Calculated properties

Within r2SCAN, zb-AlN:Sr,Hf with Sr on 12.5% and Hf on 12.5% of cation sites (zero pressure, one Al36Sr6Hf6N48 SQS) (remark: not checked against measurements) is found to have a ΔE vs. wurtzite (B4) of 74.9 meV per formula unit.
Within HSE06 on r2SCAN+rVV10 geometries, zinc blende GaN with Be on 8.33% of the cation sites and Hf on 8.33% of the cation sites (stress-free, one quasi-random Ga40Be4Hf4N48 cell) (remark: not checked against measurements) is found to have a ΔE vs. wurtzite (B4) of 12.3 meV per formula unit.
Within r2SCAN+rVV10, zinc blende GaN with Sb on 16.7% of the cation sites (stress-free, one quasi-random Ga40Sb8N48 cell) (remark: not checked against measurements; sensitive to the k-mesh or electronic state) is found to have a ΔE vs. wurtzite (B4) of 6.6 meV per formula unit.
Ga+Y co-substituted rocksalt AlN (cation-site fractions: 4.17% Ga, 4.17% Y) (zero pressure, one Al44Ga2Y2N48 SQS) was studied in HSE06 on r2SCAN+rVV10 geometries (remark: the same calculation in r2SCAN+rVV10 missed its lab check), where its ΔE vs. wurtzite (B4) equals 348.1 meV per formula unit.